{"formula": "Ta2LaBa3O9", "sg": "P-3m1, trigonal", "case": "substitutional Sb on the Ta site, sublattice concentration 1/6", "xc": "HSE06", "remark": "doubtful: the average over energy may be far from the value at the Fermi level itself, and can even change the other way", "density of states within about 0.4 eV of the Fermi level [states/eV per atom]": 0.138}